With PBEsol, we obtain for the (001) surface of AgPdMn2As2 in P-4m2 (13.0 Å film) (remark: not the ground state) an E_surf of 0.7 J/m2. With LDA, we obtain for a monoclinic Ge2 O6 Ti1(001) slab in C2 (t_film = 5.8 Å) an E_surf of 1.6 J/m2. With PBEsol, we obtain for a B1 LaS(001) slab (t_film = 8.7 Å) an E_surf of 0.6 J/m2. With PBE, we obtain for a rhombohedral Co1 O1 Pt1 Se1(11-20) slab in R3m (t_film = 7.9 Å) an E_surf of 0.4 J/m2.